* Y2PtSb2 (No. 160): DFT-r2SCAN formation energy -1.33 eV/atom
* Na4LiF5 (I4/m): r2SCAN+rVV10 formation energy -3.00 eV/atom
* AuIn11Si12Se36 (P1): HSE06+D3 formation energy -0.55 eV/atom
* FeCoSn4 (I422): DFT-r2SCAN formation energy 0.14 eV/atom